Computed values

[PBEsol] TaNbPt2SSe7 [Pm, #6] (remark: doubtful: it includes the strain energy of another functional's geometry): excess enthalpy over a mechanical mixture of Pm Ta2Pt2SSe7 and Pm Nb2Pt2SSe7 = 2.794 meV/atom